According to transition-state theory on rev-vdW-DF2//r2SCAN+rVV10, the reaction BuSH → SH* + C4H9* (BuSH = butanethiol) on distorted bare cubic TaN(100) surface (1.54 nm² supercell, gas pressure 10 Pa) (remark: this method missed its lab check on sticking probabilities; a structure isn't fully relaxed; its electronic state is in doubt; the ideal slab's distortion is peculiar to this cell; with estimated vibrations) has a log10(net TOF / s⁻¹) at 150 °C, without competing reactions of 3.3, a log10(net TOF / s⁻¹) at 250 °C, without competing reactions of 2.8, a log10(net TOF / s⁻¹) at 350 °C, without competing reactions of 2.3 and a log10(net TOF / s⁻¹) at 450 °C, without competing reactions of 1.9. At the HSE06-D3(BJ)//r2SCAN+rVV10 level, the reaction Ru(EtCp)* + H2 → RuH* + EtCpH on β-Si3N4(0001) with 6.0 OH and 6.0 NH per nm², carrying the product of O-H* + Ru(EtCp)(NC4H4) → O-Ru(EtCp)* + pyrrole (slab cell with a surface area of 1.50 nm²) (remark: not checked against measurements; a spin crossing wasn't calculated; the saddle may be that of another motion; the slab has a lower form) shows an activation energy Ea referenced to the adsorbed state of 4.50 eV and an ETS relative to the separated reactants of 3.86 eV. At the HSE06-D3(BJ)//r2SCAN+rVV10 level, the reaction O-H* + HfCpCl3 → O-HfCl3* + CpH (HfCpCl3 = trichloro(cyclopentadienyl)hafnium) at a full inhibitor layer of butanethiol (bound by BuSH + OH* → C4H9S* + H2O; 3.3 per nm²) on OH-terminated amorphous HfO2 (6.7 OH nm⁻²) (slab cell with a surface area of 1.19 nm²) (remark: not checked against measurements; a surface atom is drawn up, over an unknown barrier; one patch of a glass that a learned potential made) shows a ΔE_rxn (separated reactants → adsorbed products) of 0.18 eV. At the HSE06-D3(BJ)//r2SCAN+rVV10 level, the reaction O-H* + RuCpEt(CO)2 → O-RuEt(CO)2* + CpH (RuCpEt(CO)2 = dicarbonyl(cyclopentadienyl)(ethyl)ruthenium) at a full inhibitor layer of bis(dimethylamino)dimethylsilane (bound by SiMe2(NMe2)2 + H* → SiC4H12N* + C2H7N; 2.1 per nm²) on OH-terminated amorphous SiO2 (4.1 OH nm⁻²) (slab cell with a surface area of 1.45 nm²) (remark: not checked against measurements; one patch of a glass that a learned potential made; the slab has a lower form) shows a ΔE_rxn (separated reactants → adsorbed products) of 1.74 eV.